Within rev-vdW-DF2, C2(ads) on (Co,Si)-terminated CoSi(100) (Si precoverage = 13.7 atoms/nm²) (surface cell area 1.17 nm²) (remark: the surface itself rearranges; the layer rearranges into a higher form than its reference, and a lower one may exist) is found to have a shortest bond from adsorbate C to surface Si of 1.87 Å and a C-C bond length within the adsorbate of 1.40 Å.
a neutral Ca atom interacting with a neutral Lu atom in vacuum (lowest-energy electronic state found) was studied in scalar-relativistic r²SCAN, where its energy of the next electron configuration found above the lowest (2.6 Å apart) equals 0.74 eV and its energy of the next electron configuration found above the lowest (2.8 Å apart) equals 0.55 eV.
Within HISS + transition-state theory with a kT/h prefactor, silicon dangling bond with two N neighbors and one O neighbor, near the interface between Si(001) and Si4O5N2 (4.1 Å into the amorphous Si4O5N2 from interface 1, total charge 0, reaction: Si-H + H′2 → Si-H′ + HH′) (remark: one path at one site in one model; not checked against measurements) is found to have a log10 of the zero-point-corrected forward rate per second (at 125 °C) of -13.3, a log10 of the zero-point-corrected forward rate per second (at 400 °C) of -2.4, a log10 of the zero-point-corrected reverse rate per second (at 125 °C) of -27.5 and a log10 of the zero-point-corrected reverse rate per second (at 400 °C) of -10.8.
the gas-phase silylation Al(CH3CH(CH3)O)(CH3)2 + SiH4 → Al(CH3CH(CH3)O)(SiH3)(CH3) + CH4 was studied in r²SCAN-D4//ωB97X-D3(BJ) (remark: not checked against measurements), where its reaction enthalpy at 298 K equals -5.2 kJ/mol.
the CH3C(O)O/Mo(111) adsorption system was studied in r²SCAN+rVV10//rev-vdW-DF2 (remark: the same calculation in rev-vdW-DF2 missed its lab check), where its formation energy (against CH4(g), H2O(g) and H2(g)) equals 0.03 eV.
the loss of one H atom from adsorbed CH2CCHCCH to the Al/Ni-terminated NiAl(110) surface, leaving CH2CCHCC* and H* was studied in rev-vdW-DF2 (remark: this method missed its lab check), where its activation barrier from the adsorbed reactant equals 0.92 eV and its energy of the transition state relative to the gas-phase reactant equals -2.04 eV.
Within r2SCAN, an H atom (neighbours Zn at 1.79 Å (which has 4 O), In at 2.43 Å (5 O); nearest O at 2.14 and 2.25 Å) with the most spin in its sphere at interstitial H (charge 0; as H on metal; nearest metals Zn at 1.8 Å, In at 2.4 Å, Zn at 2.5 Å, In at 2.9 Å and Ga at 3.2 Å) in amorphous InGaZnO4 with a low mass density of 5.53 g cm⁻³ (remark: a learned potential made the glass; this form is never the stable one in HSE06) is found to have a net s spin on the atom (in its PAW sphere) of 0.261 electrons.
A surface Ir atom (bonded to H and 9 Ir; level with the adsorbate-free surface's top heavy atom; one of 2 alike) beside reacted SiH3Cl (split into ClSi (on Ir) and 3 × H (on Ir)) on bare Ir(111) (coverage 0.98 per nm²) was studied in r²SCAN ΔSCF on r²SCAN+rVV10 geometries (remark: its lab check passed, but had no case like this; other products may be lower), where its core-level Ir 4f7/2 binding energy (from the Fermi level, calibrated to one measured line) equals 60.35 eV, its core-level Ir 4f7/2 binding-energy shift (relative to the substrate's own line) equals -0.46 eV, its initial-state part of the Ir 4f7/2 shift (relative to the substrate's own line) equals -0.47 eV and its final-state (screening) part of the Ir 4f7/2 shift (relative to the substrate's own line) equals 0.01 eV.
The reaction O-Hf(MeCp)2(OMe)* + NH3 → O-Hf(MeCp)2(NH2)* + MeOH (co-reactant's ligand exchange; following O-H* + Hf(MeCp)2Me(OMe) → O-Hf(MeCp)2(OMe)* + CH4; the grafted Hf is bonded to one O of the surface) on OH-terminated α-cristobalite SiO2(101), 4.9 single SiOH/nm² (1.63 nm² surface cell) was studied in r²SCAN+rVV10, where its length of the new Hf-N bond in the product equals 2.14 Å and its length of the new H-O bond in the product equals 1.03 Å.
the reaction of H3PO4 with SiH2(GeH3)–GeH3 (model compound for SiGe) that cleaves the Si–Ge linkage in aqueous solution (3 extra explicit H2O, [etchant] = 1 M, direct, adduct-free alternative to the lowest pathway found) was studied in PBE0-D3(BJ)/SMD//B3LYP-D4 (remark: this method missed its lab check; ωB97M-V's barriers for Ge and SiGe are far above those from measured etch rates), where its Gibbs energy barrier at 25 °C (largest rise from the reactants or any minimum reached first) equals 118.8 kJ/mol.
Within r2SCAN, an O atom (bonded to 2 In and 1 Ga at 1.84 to 2.26 Å) in amorphous In-Ga-Zn oxide (In:Ga:Zn = 10:1:1) (defect-free, quenched sample 4) (remark: such values missed their lab check; a learned potential made the glass) is found to have a quadrupole coupling C_Q of ¹⁷O of 5.41 MHz and a field-gradient asymmetry η of 0.13.
gaseous HfCl(NH2)3 (name: triamidochlorohafnium) was studied in CCSD(T)//ωB97X-D3(BJ) (remark: not checked against measurements), where its vertical ionization energy equals 9.70 eV and its adiabatic ionization energy equals 8.83 eV.
O interstitial in amorphous In-Zn-O (In:Zn = 1:3) (at a site where it rests at charge 0 as a peroxide ion, with O bonded to Zn at 2.08 Å, In at 2.27 Å, and O bonded to Zn at 2.02 Å, Zn at 2.02 Å, Zn at 2.05 Å) was studied in HISS (remark: a learned potential made the glass; not checked against measurements, and a related check on crystals missed; a single hole may be bound too weakly; one site in one model; includes a lasting rearrangement of the glass), where its effective correlation energy U equals -1.44 eV.
magnesium substituted for silicon at the (011) twin boundary in C54-structured TiSi2 (most stable site, one solute atom per 1.13 nm², with a the shortest axis and c the longest) was studied in r2SCAN, where its shortest Mg-Si distance from the solute equals 2.60 Å, its shortest Mg-Ti distance from the solute equals 2.69 Å, its Bader charge of the Mg solute equals 1.52 e and its Voronoi volume of the Mg solute equals 15.1 Å³.
Within harmonic transition-state theory on rev-vdW-DF2, the reaction Al(CH3)2* + TaI5* → Al(CH3)2I* + TaI4* on Al-terminated Al3Ta(110) (remark: this method missed its lab check on barriers; a lower minimum lies just before the saddle; further bonds break past the saddle) is found to have a log10 of the forward rate constant in s⁻¹ (200 °C, per site at unit coverages) of 13.0, a log10 of the forward rate constant in s⁻¹ (300 °C, per site at unit coverages) of 13.0 and a log10 of the forward rate constant in s⁻¹ (400 °C, per site at unit coverages) of 12.9.
the gas-phase reaction Mo(MeCp)(CO)2(NO) + NH3 → Mo(NH2)(CO)2(NO) + MeCpH was studied in ωB97M-V//PBE0-D3(BJ) (remark: not checked against measurements), where its reaction enthalpy at 298 K equals 212.6 kJ/mol, its Gibbs energy of reaction at 298 K and 1 bar equals 197 kJ/mol, its Gibbs energy of reaction at 500 K and 1 bar equals 185 kJ/mol and its Gibbs energy of reaction at 700 K and 1 bar equals 172 kJ/mol.
Within RPBE//r²SCAN+rVV10, the etch step *RuO3 + *F → RuO3F(g) (the Ru is an adatom, and takes F from the terrace) on Ru(0001) with 4.0 F per nm² on its terrace (1.01 nm² cell) (remark: not checked against measurements; other bonds change too; the open-shell product is less sure; the path was followed in a higher electronic state) is found to have a desorption energy of the gaseous product of 3.30 eV.
Within ωB97M-V//ωB97X-D3(BJ), the gas-phase dissociative electron attachment e⁻ + TeCl(NEtMe) → Te(NEtMe)⁻ + Cl (remark: not checked against measurements) is found to have a thermochemical threshold energy at 0 K of 1.10 eV.
the gas-phase ion-pair formation e⁻ + Mo(NtBu)2H2 → Mo(NtBu)H2⁻ + NtBu⁺ (rearranged) + e⁻ was studied in r²SCAN-D4//ωB97X-D3(BJ) (remark: not checked against measurements; the double hybrid and the other functionals disagree), where its thermochemical threshold energy at 0 K equals 9.87 eV.
the appearance of I⁺ from gaseous RuI(CO)4 under electron impact (co-products: Ru(CO)4 + 2 e⁻) was studied in B2GP-PLYP-D3(BJ)//ωB97X-D3(BJ) (remark: not checked against measurements; includes a large, rough spin-orbit shift), where its thermochemical threshold energy at 0 K equals 12.10 eV.
Within r²SCAN+rVV10, a rocksalt-structured SrO/BaO superlattice with (111) interfaces (alternating 2 and 1 cation layers, stress-free, space group P-3m1) (remark: not checked against measurements) is found to have an effective coordination number of Ba of 6, a largest displacement of Ba from its ideal site of 0.00 Å and a largest displacement of O from its ideal site of 0.13 Å.
Ba-substituted perovskite SrTiO3 (3 Ba on Sr sites per 4 formula units) (lowest arrangement found, (111) film clamped to the lattice of SrRuO3, space group Pm, pseudocubic axes a ≤ b ≤ c) was studied in r²SCAN+rVV10 (remark: not checked against measurements; for one orientation of the dopants), where its lattice constant a equals 3.943 Å, its lattice constant b equals 3.945 Å, its lattice constant c equals 3.945 Å, its volume per formula unit equals 61.33 Å³, its mean bond angle at the anions that join octahedra equals 174.1 degrees and its largest deviation of a cell angle from 90° equals 1.0 degrees.
CH3NH2 on the Co/Si-terminated (110) surface of CoSi2 was studied in detailed balance with unit sticking on rev-vdW-DF2 (remark: this method missed its lab check on binding energies), where its log10 of the desorption rate constant in s⁻¹ (200 °C) equals 4.9, its log10 of the desorption rate constant in s⁻¹ (300 °C) equals 6.9 and its log10 of the desorption rate constant in s⁻¹ (400 °C) equals 8.3.
Within r²SCAN+rVV10, AlN, layered hexagonal, buckling suppressed by constraint, cation-site dopants Ca (8.33%) and Ta (4.17%) (fully relaxed, single Al42Ca4Ta2N48 SQS) is found to have a mean Bader charge of Al of 2.52 e, a mean Bader charge of Ca of 1.39 e, a mean Bader charge of Ta of 2.55 e and a mean Bader charge of N of -2.42 e.
one Ni atom replacing one Al atom 4.7 Å under the Al-terminated (001) face of theta-phase CuAl2 was studied in RPBE on rescaled rev-vdW-DF2 geometries (remark: the same calculation in rev-vdW-DF2 missed its lab check on pure metals), where its substitution energy (Ni taken from ferromagnetic solid Ni, Al returned to solid Al) equals -0.07 eV.
Within r²SCAN+rVV10, the etch step *TiBr + *Br → TiBr2(g) (the Ti is an adatom, and takes Br from the terrace) on Ti(0001) + 3.4 Br nm⁻² (terrace) (1.19 nm² surface cell) (remark: not checked against measurements; a higher saddle may lie on the way; r2SCAN+rVV10's magnetism here may be an artefact; the open-shell product is less sure) is found to have an overall barrier (largest rise from any state to a later one, desorption included) of 4.74 eV.
Within r2SCAN, amorphous indium zinc oxide (1:2 In:Zn) with one O replaced by N (4-fold O site, pre-defect distances 2.02/2.04 Å to Zn and 2.09/2.16 Å to In) (remark: a learned potential made the glass; not checked against measurements, and a related check on crystals missed; one site in one model; in a larger cell the conduction band may take its electrons) is found to have a transition level above valence band (+1/-1) of 0.68 eV.
the product adduct in the gas-phase ligand-exchange reaction of TaF5 with Al(C2H5)3 to give Ta(C2H5)F4 and Al(C2H5)2F (multiplicity = 1) was studied in r²SCAN-D4//ωB97X-D3(BJ) (remark: not checked against measurements), where its enthalpy at 298 K relative to the separated reactants equals -172.3 kJ/mol.
Within scalar-relativistic r²SCAN, an isolated pair of neutral Mg and Rh atoms (lowest electronic state found) is found to have an energy of the next electron configuration found above the lowest (1.8 Å apart) of 0.61 eV, an energy of the next electron configuration found above the lowest (2 Å apart) of 0.60 eV and an energy of the next electron configuration found above the lowest (2.2 Å apart) of 0.56 eV.
Within ωB97M-V/SMD//B3LYP-D4, the second intermediate in the aqueous oxidation of the Ge-Si bond of Ge(GeH3)(SiH3)(OH)-SiH3 (a cluster model of SiGe) by HO2⁻ (3 further explicit waters, etchant at 1 mol/L, multistep oxidation; at this point: with the bond broken and nothing in its place) is found to have an intrinsic atomic orbital charge on the central Ge of -0.04 e and an intrinsic atomic orbital charge on the leaving Si of 1.01 e.
Within ωB97M-V//ωB97X-D3(BJ), the gas-phase ion-pair formation e⁻ + GaMe3(NCMe) → GaMe3⁻ + MeCN⁺ + e⁻ (NCMe: acetonitrile) (remark: not checked against measurements) is found to have a thermochemical threshold energy at 0 K of 12.49 eV.
Within r2SCAN, the O(i)–Li(i) pair in Si (charge +1, Cs symmetry, atom: the defect's O, with 2 Si and 1 Li as neighbours) is found to have a single-atom (Einstein) wavenumber (stiffest axis, with all other atoms held) of 940 cm-1, a single-atom (Einstein) wavenumber (middle axis, with all other atoms held) of 346 cm-1 and a single-atom (Einstein) wavenumber (softest axis, with all other atoms held) of 163 cm-1.